Simulation summary

Compound, Space group, Functional, Remark, "Energy of mixing ΔE_mix (reference states: Ti3TaCo4Si4 and Nb3TaCo4Si4, both in space group Pmm2) [meV per atom]"
Ti2NbTaCo4Si4, Pmm2, GGA-PBEsol, doubtful: the cell and its end members may not have kept one structure, -11.97